| formula | case | functional | remark | result |
|---|---|---|---|---|
| the gas-phase oxidative addition Ru(dmbd)(CO)2 + HF → RuH(dmbd)F(CO)2 | dmbd: 2,3-dimethylbutadiene | transition-state theory with Eckart tunneling on r2SCAN-D4//ωB97X-D3(BJ) | the same calculation in ωB97M-V missed its lab check on rates; part of the path wasn't followed, so the barrier may be higher; may be far slower at low pressure | log₁₀[k∞(100 °C)/(cm³ molec⁻¹ s⁻¹)] -22.0; log₁₀[k∞(200 °C)/(cm³ molec⁻¹ s⁻¹)] -20.2; log₁₀[k∞(300 °C)/(cm³ molec⁻¹ s⁻¹)] -18.9; log₁₀[k∞(400 °C)/(cm³ molec⁻¹ s⁻¹)] -18.0 |
| amorphous Ga-Zn oxide (Ga:Zn = 1:2) | O atom (bonded to 1 Ga and 2 Zn; 2.50 Å from the defect) at an O vacancy (charge 0; the missing O was bonded to 2 Ga and 1 Zn; nearest metals Zn at 1.5 Å, Ga at 1.9 Å, Ga at 2.4 Å, Ga at 2.9 Å and Zn at 3.2 Å) | r2SCAN | such values missed their lab check; a learned potential made the glass; includes a lasting rearrangement of the glass | ¹⁷O NMR quadrupolar coupling parameter C_Q 4.51 MHz; EFG asymmetry parameter η 0.08 |
| fcc Rh Σ9 (114)[11̄0] symmetrical tilt grain boundary containing P | substituting for Rh, 3.26 solute atoms per nm² | r2SCAN | the solute changed the boundary's structure | shortest P-Rh contact 2.29 Å; closest P-P approach 2.69 Å; Bader charge qB of the P impurity 0.24 e; change in grain boundary normal expansion with respect to the clean boundary 0.01 Å |
| reaction SiN(CH3)2* → N(CH3)2* + Si* on Ru/Si-terminated CsCl-type RuSi(110) precovered with 6.2 C per nm² | 0.97 nm² cell | rev-vdW-DF2 | the saddle has no imaginary mode on a rigid slab; the surface itself rearranges; the layer rearranges into a higher form than its reference, and a lower one may exist; may include a further rebuilding of the surface; the barrier may be too low, as DFT didn't follow the whole path; the saddle is mainly another motion than the bond's breaking | N–Si distance in the transition state, breaking bond 3.48 Å; net QTAIM charge on the adsorbate in the transition state -0.43 e; ZPE correction to Ea,fwd -0.02 eV |